Relaxed structures from a DFT study of these cases:
- a Si dangling bond (backed by three O) with As in place of the Si near the interface of SiO2 on Si0.75Ge0.25(110) strained to Si
- a Si dangling bond (backed by three O) near the interface of SiO2 on Si0.75Ge0.25(110) strained to Si

They can include metastable forms and reference structures, such as a clean host or a free molecule. Learned potentials proposed many of the starting structures, and made any amorphous part.

A periodic cell (AsGe24H5O73Si127, charge -2), relaxed in r2SCAN:
230
Lattice="10.8886 0 0 0 11.5491 0 -0.1192 0.8476 31.2664" pbc="T T T"
Si 1.466 0.32 0.618
Si 7.915 2.156 0.64
Si 1.496 4.106 0.551
Si 7.957 6.063 0.641
Si 2.855 6.046 0.677
Si 1.445 7.902 0.669
Si 2.711 9.883 0.709
Si 2.878 2.201 0.769
Si 6.662 4.128 0.844
Si 8.067 9.922 0.816
Si 6.621 0.203 0.851
Si 6.707 8.025 0.858
Si 9.48 2.196 2.45
Si 0.004 4.112 2.45
Si -0.01 0.299 2.505
Si 9.482 6.016 2.471
Ge -0.002 7.946 2.58
Si 9.526 9.921 2.625
Si 4.015 6.044 2.711
Si 3.975 9.901 2.691
Si 5.337 0.242 2.781
Si 4.025 2.171 2.78
Ge 5.382 4.112 2.816
Ge 5.382 7.989 2.801
Si 1.222 0.265 4.534
Si 8.157 2.184 4.466
Si 1.271 4.159 4.488
Si 8.187 6.039 4.508
Si 6.776 0.288 4.615
Ge 2.597 2.193 4.644
Si 2.655 6.04 4.61
Si 1.282 7.93 4.616
Ge 2.629 9.893 4.635
Ge 8.17 9.896 4.611
Si 6.85 4.12 4.663
Si 6.809 7.936 4.68
Si 10.846 0.24 6.51
Ge 9.467 2.175 6.488
Ge -0.02 4.158 6.503
Si 4.079 6.041 6.498
Si 9.484 6.085 6.469
Si 5.453 0.253 6.566
Ge 4.074 2.213 6.59
Si 5.471 4.147 6.561
Si 5.426 7.968 6.578
Si 10.857 7.97 6.552
Si 4.077 9.899 6.565
Si 9.51 9.887 6.588
Ge 8.12 6.066 8.432
Ge 1.342 0.276 8.472
Si 6.793 0.269 8.492
Si 2.704 2.227 8.537
Si 8.127 2.196 8.482
Si 1.333 4.109 8.478
Si 6.773 4.107 8.491
Ge 2.716 6.054 8.474
Si 1.337 8.009 8.474
Si 6.748 8.022 8.526
Si 2.739 9.884 8.504
Si 8.151 9.904 8.509
Si -0.02 0.285 10.444
Si 9.501 2.197 10.396
Si -0.001 4.089 10.412
Si 4.087 6.102 10.44
Ge 9.563 6.077 10.409
Si 0.032 8.033 10.441
Si 9.53 9.913 10.413
Ge 5.417 11.825 10.45
Si 4.019 2.209 10.463
Ge 5.42 4.132 10.46
Si 5.436 8 10.483
Si 4.043 9.874 10.458
Si 8.15 2.205 12.328
Si 2.694 2.201 12.399
Si 1.333 4.121 12.352
Si 6.797 4.112 12.411
Ge 2.692 6.082 12.365
Ge 8.151 6.071 12.395
Si 1.316 8.034 12.405
Si 6.751 8.005 12.432
Si 2.725 9.905 12.416
Ge 8.173 9.911 12.39
Si 1.364 11.818 12.359
Si 6.788 11.856 12.406
Si 4.08 2.196 14.313
Ge 9.55 2.237 14.26
Si 5.449 4.097 14.334
Si 0.032 4.177 14.302
Ge 4.123 6.089 14.336
Si 9.555 6.084 14.308
Si -0.011 8.005 14.349
Si 5.437 11.844 14.336
Si 5.444 8.06 14.397
Si 4.046 9.944 14.396
Si 9.504 9.889 14.38
Ge 0.042 11.794 14.358
Si 1.478 4.122 16.157
Ge 8.11 6.079 16.21
Si 2.799 2.192 16.272
Ge 8.227 2.214 16.282
Si 6.771 4.115 16.262
Si 2.748 6.058 16.278
Si 8.103 9.932 16.272
Si 6.774 11.846 16.266
Si 1.376 11.871 16.347
Ge 1.327 8.001 16.367
Si 6.718 8.045 16.393
Si 2.736 9.949 16.388
Si 0.215 4.214 18.073
Si 9.545 5.958 18.069
Si 4.137 2.204 18.217
Si 9.695 2.349 18.184
Si 5.469 4.13 18.223
Si 4.057 6.01 18.209
Si 9.436 9.99 18.178
Si 5.47 11.814 18.217
Si 10.692 7.994 18.263
Si -0.009 11.834 18.265
Si 5.314 7.968 18.355
Si 4.019 9.992 18.387
H 3.23 2.2 19.407
O 8.665 2.767 19.416
O 8.644 5.52 19.396
O 1.068 4.366 19.504
O 6.411 4.129 19.594
O 3.16 5.991 19.599
O 8.553 10.13 19.582
O 6.445 11.752 19.559
O 0.872 11.608 19.65
O 6.127 7.692 19.799
O 3.155 10.29 19.786
Si 7.987 4.143 19.942
Si 1.94 5.362 20.437
Si 0.302 7.946 20.535
Si 7.44 10.876 20.471
Si 1.793 10.666 20.589
O 1.052 6.578 21.028
O 1.091 9.278 21.031
H 9.878 7.968 21.214
Si 6.13 8.204 21.32
O 6.67 9.73 21.327
O 8.248 4.134 21.519
O 8.089 11.902 21.546
O 2.512 4.53 21.696
O 4.649 8.224 22.001
O 1.99 11.482 21.97
O 7.005 7.225 22.301
O 3.12 2.123 22.63
O 4.97 4.003 22.608
Si 3.371 3.716 22.759
Si 7.707 0.84 23.032
Si 8.733 4.604 22.96
O 9.201 6.162 23.033
O 6.609 2.018 23.051
Si 2.104 0.991 23.175
O 9.981 3.722 23.46
Si 8.118 7.284 23.49
Si 6.095 3.429 23.635
Si 4.466 8.345 23.604
O 0.723 1.696 23.656
O 8.44 8.877 23.672
O 9.041 1.282 23.804
O 7.029 11.177 23.835
O 7.389 4.376 23.864
O 3.227 9.292 23.977
Si 10.225 2.298 24.193
O 4.136 6.873 24.22
O 5.84 8.928 24.25
O 2.945 4.091 24.289
Si 7.249 9.709 24.436
O 2.696 11.785 24.487
H 0.382 9.205 24.801
O 0.795 10.07 24.808
Si 2.393 10.265 24.969
O 5.343 3.287 25.076
O 7.832 6.862 25.053
Si 3.894 3.823 25.583
O 10.136 2.545 25.8
Si 3.632 6.725 25.758
O 2.027 6.988 25.852
O 7.621 9.905 26.003
O 10.302 7.162 26.114
O 9.079 4.89 26.333
O 4.014 5.259 26.334
Si 8.818 6.487 26.288
O 3.243 2.703 26.53
O 2.851 10.008 26.505
O 4.407 7.878 26.571
Si 0.817 7.035 26.925
As 6.792 11.23 26.897
Si 9.458 3.447 26.963
O 5.291 10.376 27.119
Si 4.104 9.314 27.267
O 8.115 2.799 27.612
O 8.149 7.039 27.642
O 1.347 1.308 27.785
O 0.889 5.731 27.846
O 1.013 8.288 27.908
Si 2.628 2.274 27.953
O 10.457 3.592 28.23
O 7.425 10.82 28.495
O 9.832 12.006 28.534
O 2.158 3.618 28.727
O 9.675 9.409 28.7
O 3.727 1.472 28.832
Si 0.785 4.466 28.829
O 3.897 8.932 28.825
O 7.349 4.952 28.888
O 5.91 2.823 29.045
Si 7.43 3.355 28.984
Si 7.415 6.551 28.994
Si 0.508 12.118 28.956
O 5.911 7.152 29.069
Si 0.348 9.175 29.067
O 1.094 10.613 29.107
Si 8.91 10.783 29.102
Si 4.767 8.008 29.845
Si 4.785 2.056 29.914
O 8.282 2.917 30.297
O 8.306 6.964 30.291
O 0.633 1.326 30.379
O 0.547 4.901 30.361
O 0.468 8.514 30.528
O 3.751 7.011 30.621
O 8.864 10.877 30.705
O 5.51 0.9 30.773
H 3.52 10.739 30.821
O 3.975 3.047 30.895
O 5.518 9.002 30.865
H 5.579 5.029 30.981

A periodic cell (AsGe24H5O73Si127), relaxed in r2SCAN:
230
Lattice="10.8886 0 0 0 11.5491 0 -0.1192 0.8476 31.2664" pbc="T T T"
Si 1.513 4.111 0.532
Si 1.482 0.328 0.599
Si 7.932 2.162 0.622
Si 7.972 6.076 0.625
Si 2.868 6.054 0.657
Si 1.459 7.908 0.653
Si 2.722 9.89 0.693
Si 6.636 0.212 0.84
Si 2.894 2.208 0.752
Si 6.683 4.136 0.828
Si 6.721 8.036 0.84
Si 8.082 9.933 0.796
Si 9.497 2.207 2.443
Si 0.024 4.125 2.446
Si 0.007 0.309 2.497
Si 9.498 6.027 2.459
Ge 0.016 7.955 2.571
Si 9.543 9.93 2.614
Si 4.031 6.051 2.695
Si 3.99 9.908 2.681
Si 5.35 0.25 2.77
Si 4.041 2.181 2.771
Ge 5.4 4.122 2.8
Ge 5.398 7.997 2.786
Si 1.24 0.273 4.534
Si 8.162 2.197 4.455
Si 1.288 4.161 4.481
Si 8.2 6.045 4.486
Si 6.785 0.293 4.608
Ge 2.616 2.2 4.635
Si 6.855 4.13 4.649
Si 2.671 6.049 4.589
Si 1.301 7.946 4.606
Ge 2.647 9.904 4.625
Ge 8.185 9.907 4.593
Si 6.825 7.949 4.664
Si 10.852 0.247 6.501
Ge 9.467 2.171 6.471
Si 5.471 4.145 6.548
Ge -0.018 4.152 6.486
Si 4.081 6.044 6.494
Si 9.497 6.088 6.459
Si -0.026 7.98 6.545
Si 5.458 0.26 6.552
Ge 4.076 2.209 6.583
Si 5.435 7.973 6.563
Si 4.082 9.9 6.554
Si 9.512 9.891 6.572
Ge 8.125 6.062 8.418
Ge 1.344 0.268 8.464
Si 6.791 0.267 8.483
Si 2.702 2.221 8.525
Si 8.127 2.191 8.46
Si 1.335 4.108 8.473
Si 6.775 4.103 8.486
Ge 2.718 6.051 8.465
Si 1.337 7.996 8.472
Si 6.749 8.006 8.518
Si 2.738 9.875 8.494
Si 8.146 9.899 8.492
Si 9.489 2.188 10.388
Si -0.011 4.087 10.405
Si 4.076 6.085 10.424
Ge 9.543 6.062 10.396
Si 0.018 8.019 10.429
Si 9.514 9.9 10.41
Si -0.034 11.82 10.433
Ge 5.407 11.815 10.44
Si 4.012 2.202 10.461
Ge 5.418 4.125 10.454
Si 5.43 7.987 10.473
Si 4.036 9.863 10.464
Si 8.135 2.192 12.319
Si 1.319 4.102 12.349
Ge 2.678 6.064 12.35
Si 2.68 2.188 12.392
Si 6.783 4.094 12.41
Ge 8.137 6.053 12.385
Si 1.309 8.02 12.406
Si 6.745 7.992 12.431
Si 2.709 9.9 12.414
Ge 8.164 9.899 12.384
Si 1.345 11.805 12.355
Si 6.777 11.834 12.399
Si 4.058 2.172 14.304
Ge 9.521 2.217 14.253
Si 5.427 4.073 14.331
Si 0.011 4.152 14.297
Ge 4.1 6.066 14.331
Si 9.531 6.063 14.311
Ge 0.018 11.781 14.347
Si 5.421 11.826 14.323
Si -0.026 7.98 14.355
Si 5.428 8.033 14.392
Si 4.033 9.919 14.388
Si 9.487 9.866 14.375
Si 1.457 4.099 16.159
Ge 8.083 6.053 16.206
Si 2.779 2.167 16.263
Ge 8.205 2.194 16.274
Si 6.742 4.091 16.269
Si 2.73 6.035 16.268
Si 8.082 9.909 16.265
Si 1.354 11.848 16.337
Si 6.758 11.828 16.256
Ge 1.307 7.973 16.367
Si 6.695 8.018 16.387
Si 2.714 9.922 16.378
Si 0.193 4.195 18.08
Si 9.52 5.939 18.067
Si 4.113 2.179 18.216
Si 9.669 2.326 18.187
Si 5.442 4.108 18.24
Si 4.036 5.991 18.208
Si 9.412 9.971 18.178
Si 5.456 11.798 18.215
Si 10.667 7.975 18.26
Si -0.031 11.812 18.266
Si 5.295 7.944 18.365
Si 4.008 9.973 18.382
H 3.188 2.167 19.391
O 8.629 2.75 19.398
O 8.604 5.502 19.374
O 1.05 4.339 19.5
O 6.439 11.741 19.54
O 6.385 4.106 19.602
O 3.104 5.995 19.566
O 8.529 10.11 19.571
O 0.861 11.584 19.633
O 6.116 7.676 19.793
O 3.133 10.271 19.761
Si 7.963 4.125 19.948
Si 1.917 5.343 20.439
Si 0.284 7.929 20.541
Si 7.425 10.865 20.472
Si 1.782 10.652 20.587
O 1.014 6.552 21.021
O 1.085 9.259 21.015
H 9.849 7.966 21.192
Si 6.119 8.19 21.322
O 6.644 9.721 21.31
O 8.26 4.122 21.511
O 8.081 11.894 21.531
O 2.519 4.521 21.681
O 4.636 8.205 21.99
O 1.988 11.475 21.952
O 7.004 7.216 22.29
O 3.121 2.115 22.607
O 4.972 3.998 22.596
Si 3.375 3.705 22.754
Si 7.709 0.838 23.025
O 6.616 2.018 23.034
Si 8.738 4.601 22.958
O 9.201 6.16 23.016
Si 2.108 0.986 23.164
O 9.986 3.719 23.453
Si 8.118 7.28 23.483
O 0.728 1.692 23.639
Si 6.098 3.425 23.626
Si 4.458 8.336 23.597
O 8.433 8.874 23.656
O 9.049 1.276 23.785
O 7.03 11.175 23.823
O 7.39 4.377 23.852
O 3.217 9.282 23.964
Si 10.231 2.292 24.181
O 4.138 6.866 24.217
O 5.835 8.926 24.23
O 2.948 4.077 24.282
Si 7.244 9.706 24.425
O 2.702 11.776 24.47
H 0.365 9.218 24.833
O 0.791 10.077 24.802
O 7.844 6.86 25.046
Si 2.39 10.26 24.96
O 5.348 3.279 25.066
Si 3.902 3.819 25.576
O 10.143 2.537 25.789
Si 3.643 6.721 25.758
O 2.04 6.988 25.861
O 7.611 9.899 25.994
O 10.315 7.166 26.111
O 9.095 4.89 26.324
O 4.023 5.254 26.329
Si 8.834 6.487 26.278
O 3.253 2.704 26.532
O 2.854 10.001 26.495
O 4.423 7.876 26.568
Si 9.472 3.446 26.949
Si 0.828 7.038 26.926
As 6.791 11.232 26.883
O 5.29 10.385 27.124
Si 4.11 9.313 27.255
O 8.127 2.804 27.604
O 8.167 7.039 27.636
O 1.36 1.31 27.788
O 0.894 5.739 27.857
O 1.021 8.29 27.914
Si 2.639 2.279 27.952
O 10.468 3.587 28.221
O 7.429 10.83 28.488
O 9.84 12.014 28.526
O 2.166 3.619 28.738
O 9.678 9.414 28.698
O 3.734 1.48 28.843
Si 0.79 4.465 28.823
O 3.904 8.932 28.819
O 7.37 4.957 28.907
Si 0.514 12.123 28.95
Si 7.451 3.359 28.973
Si 7.438 6.557 28.986
O 5.931 2.827 29.051
O 5.936 7.161 29.076
Si 0.35 9.181 29.063
O 1.097 10.618 29.123
Si 8.914 10.791 29.084
Si 4.782 8.016 29.831
Si 4.802 2.063 29.908
O 8.305 2.917 30.291
O 8.33 6.972 30.288
O 0.63 1.332 30.381
O 0.545 4.892 30.364
O 0.462 8.524 30.534
O 3.776 7.015 30.621
O 8.877 10.891 30.695
O 5.52 0.906 30.777
H 3.549 10.745 30.82
O 4.006 3.058 30.905
O 5.521 9.014 30.864
H 5.588 5.039 30.978

A periodic cell (AsGe24H5O73Si127), relaxed in HSE06:
230
Lattice="10.8886 0 0 0 11.5491 0 -0.1192 0.8476 31.2664" pbc="T T T"
Si 1.512 4.108 0.549
Si 1.488 0.327 0.631
Si 7.967 6.08 0.641
Si 7.932 2.17 0.65
Si 2.866 6.054 0.671
Si 1.462 7.91 0.671
Si 2.724 9.89 0.723
Si 2.895 2.21 0.778
Si 8.069 9.94 0.809
Si 6.631 0.223 0.864
Si 6.682 4.141 0.852
Si 6.713 8.037 0.854
Si 0.002 0.311 2.515
Si 9.496 2.211 2.466
Si 0.019 4.129 2.459
Si 9.493 6.028 2.472
Ge 0.011 7.957 2.584
Si 9.539 9.934 2.621
Si 4.026 6.053 2.71
Si 3.989 9.912 2.705
Si 5.347 0.253 2.792
Si 4.044 2.184 2.791
Ge 5.399 4.128 2.823
Ge 5.393 7.999 2.803
Si 1.234 0.275 4.547
Si 8.159 2.2 4.469
Si 1.284 4.167 4.49
Si 8.2 6.048 4.498
Si 6.784 0.296 4.623
Ge 2.61 2.204 4.648
Si 2.667 6.052 4.601
Si 1.298 7.947 4.619
Ge 2.643 9.908 4.645
Ge 8.183 9.91 4.603
Si 6.857 4.134 4.667
Si 6.825 7.949 4.678
Si 10.848 0.247 6.511
Ge 9.465 2.173 6.481
Ge -0.021 4.156 6.495
Si 4.081 6.047 6.5
Si 9.496 6.094 6.465
Si 5.458 0.262 6.563
Ge 4.076 2.212 6.592
Si 5.47 4.15 6.558
Si 5.433 7.975 6.573
Si 10.861 7.984 6.554
Si 4.084 9.903 6.567
Si 9.511 9.893 6.581
Ge 8.122 6.067 8.422
Ge 1.345 0.27 8.47
Si 6.792 0.269 8.49
Si 2.701 2.225 8.532
Si 8.124 2.193 8.467
Si 1.334 4.11 8.48
Si 6.774 4.105 8.493
Ge 2.717 6.055 8.469
Si 1.337 8.002 8.477
Si 6.747 8.011 8.525
Si 2.739 9.877 8.501
Si 8.145 9.902 8.496
Si 9.488 2.19 10.39
Si -0.012 4.087 10.407
Si 4.077 6.091 10.426
Ge 9.546 6.066 10.396
Si 0.019 8.026 10.43
Si 9.513 9.904 10.41
Si -0.036 11.823 10.435
Ge 5.404 11.818 10.444
Si 4.009 2.205 10.464
Ge 5.415 4.128 10.457
Si 5.43 7.991 10.478
Si 4.035 9.864 10.468
Si 8.134 2.196 12.316
Si 1.32 4.104 12.347
Ge 2.675 6.07 12.349
Si 2.677 2.189 12.39
Si 6.783 4.096 12.408
Ge 8.136 6.056 12.382
Si 1.307 8.027 12.404
Si 6.744 7.996 12.433
Si 2.709 9.903 12.414
Ge 8.163 9.902 12.384
Si 1.345 11.807 12.351
Si 6.777 11.839 12.399
Ge 9.525 2.22 14.245
Si 4.057 2.173 14.294
Si 5.424 4.074 14.322
Si 0.013 4.157 14.293
Ge 4.101 6.071 14.328
Si 9.535 6.068 14.304
Ge 0.019 11.781 14.341
Si 5.42 11.829 14.319
Si -0.025 7.984 14.35
Si 5.428 8.039 14.391
Si 4.033 9.924 14.383
Si 9.486 9.866 14.374
Si 1.463 4.102 16.148
Si 6.744 4.092 16.25
Ge 8.079 6.059 16.191
Si 6.758 11.83 16.248
Si 2.782 2.17 16.251
Ge 8.205 2.196 16.264
Si 2.731 6.038 16.264
Si 8.079 9.912 16.258
Si 1.359 11.851 16.325
Ge 1.305 7.976 16.362
Si 6.691 8.024 16.386
Si 2.713 9.926 16.369
Si 9.52 5.939 18.049
Si 0.197 4.201 18.066
Si 4.121 2.181 18.197
Si 9.676 2.332 18.171
Si 5.452 4.105 18.216
Si 4.043 5.984 18.199
Si 10.656 7.98 18.247
Si 9.41 9.981 18.168
Si -0.027 11.818 18.248
Si 5.456 11.797 18.204
Si 5.287 7.947 18.364
Si 4.002 9.979 18.372
H 3.199 2.177 19.371
O 8.648 2.751 19.389
O 8.608 5.496 19.353
O 1.049 4.346 19.484
O 6.431 11.733 19.53
O 6.398 4.095 19.571
O 3.122 5.964 19.56
O 8.536 10.134 19.561
O 0.861 11.596 19.614
O 3.129 10.288 19.747
O 6.098 7.685 19.794
Si 7.971 4.122 19.928
Si 1.921 5.34 20.426
Si 0.289 7.932 20.523
Si 7.423 10.871 20.463
Si 1.776 10.662 20.57
O 1.033 6.563 20.992
O 1.084 9.266 20.982
H 9.864 7.96 21.191
Si 6.12 8.195 21.322
O 6.655 9.719 21.297
O 8.257 4.126 21.491
O 8.064 11.901 21.528
O 2.499 4.522 21.68
O 1.96 11.475 21.943
O 4.645 8.217 22
O 7.006 7.224 22.289
O 3.075 2.114 22.593
O 4.945 3.973 22.585
Si 3.349 3.696 22.747
Si 8.715 4.596 22.944
Si 7.691 0.829 23.024
O 6.599 2.008 23.039
O 9.185 6.152 23.011
Si 2.073 0.982 23.156
O 9.95 3.706 23.452
Si 8.113 7.275 23.488
O 0.694 1.681 23.638
Si 6.075 3.416 23.615
Si 4.464 8.343 23.605
O 8.435 8.866 23.663
O 9.023 1.265 23.795
O 7.359 4.379 23.822
O 7.016 11.159 23.81
O 3.239 9.306 23.968
Si 10.202 2.285 24.185
O 4.114 6.88 24.219
O 5.847 8.907 24.241
O 2.935 4.067 24.277
Si 7.248 9.7 24.425
O 2.678 11.784 24.461
H 0.4 9.189 24.828
O 0.807 10.055 24.816
Si 2.401 10.268 24.964
O 5.334 3.28 25.057
O 7.851 6.854 25.051
Si 3.891 3.818 25.569
O 10.118 2.538 25.791
Si 3.626 6.723 25.759
O 2.025 6.984 25.876
O 7.618 9.916 25.986
O 10.309 7.152 26.138
O 9.075 4.886 26.338
O 4.012 5.254 26.313
Si 8.825 6.481 26.292
O 3.249 2.709 26.534
O 2.881 10.019 26.494
O 4.406 7.869 26.574
Si 0.821 7.043 26.949
As 6.791 11.228 26.879
Si 9.468 3.448 26.96
O 5.318 10.352 27.148
Si 4.117 9.307 27.263
O 8.137 2.807 27.641
O 8.152 7.033 27.646
O 1.378 1.313 27.82
O 0.901 5.763 27.9
O 1.012 8.307 27.919
Si 2.649 2.291 27.962
O 10.483 3.603 28.212
O 7.455 10.855 28.469
O 9.862 12.02 28.557
O 2.174 3.632 28.737
O 9.686 9.427 28.729
O 3.755 1.507 28.846
Si 0.798 4.472 28.835
O 3.907 8.923 28.825
O 7.378 4.961 28.935
Si 7.462 3.367 29.007
Si 7.434 6.558 29.003
Si 0.533 12.124 28.979
O 5.945 2.841 29.092
O 5.931 7.153 29.095
Si 0.357 9.189 29.081
O 1.11 10.62 29.146
Si 8.923 10.805 29.098
Si 4.779 8.012 29.844
Si 4.805 2.08 29.931
O 8.313 2.933 30.327
O 8.32 6.978 30.306
O 0.648 1.325 30.411
O 0.554 4.875 30.381
O 0.478 8.53 30.547
O 3.771 7.019 30.639
O 8.849 10.903 30.704
O 5.512 0.923 30.805
O 3.995 3.064 30.923
O 5.52 9.005 30.876
H 3.553 10.749 30.854
H 5.586 5.035 31.004
